Calculated properties

PET-MAD-S 1.6 (machine-learned potential) gives BaCd (Pm-3m, cubic) a volume of 37.6 Å³/atom.